First-principles data

compound  system  method  remark  ionisation energy [eV]
GeSe  2D form  DFT (LDA)  doubtful  5.7
ordered W0.5Mo0.5S2  2D form, in-plane εxx = εyy = +1%  DFT (PBE)  -  5.8
GeSb2Te4  sheet  DFT (r2SCAN)  doubtful  4.7
Bi2Te2S  sheet  DFT (PBE)  -  5.5
ScSbTe3  sheet  DFT (PBEsol)  doubtful  4.5
GeSb2Se2Te2  2D form, +0.75% uniaxial strain along the shortest lattice vector  LAK  doubtful  5.7
AlS  2D form  SCAN  -  6.3
BiSbS3  2D form, in-plane εxx = εyy = -0.8%  HSE06@PBE  doubtful  6.5